DFT results

With HSE06@PBE, we obtain for a 2D sheet of Mo<sub>3</sub>S<sub>5</sub>Te (+0.5% equibiaxial in-plane strain) a computed lowest direct band-gap energy E<sub>dir</sub> of 2.147 eV.
With SevenNet-0 (machine-learned potential), we obtain for Cd<sub>2</sub>MgO<sub>4</sub>Zn (#6) a lowest zone-centre optic mode frequency (negative when imaginary) of 66.43 1/cm.
Calculations on ordered Au<sub>3</sub>Sn<sub>0.5</sub>Ge<sub>0.5</sub> (#25) (biaxial ε<sub>∥</sub> = -2.4%, (001) plane) with DFT (PBEsol) (remark: doubtful) yield a strain energy of 6.333 meV/atom.
Calculations on ordered Sn<sub>0.125</sub>Si<sub>0.875</sub> (#38) (+2% (001) biaxial strain, out-of-plane dimension fixed) with LAK yield a strain energy of 10.73 meV/atom and a ⟨σ<sub>∥</sub>⟩ (tension positive) of 3.771 GPa.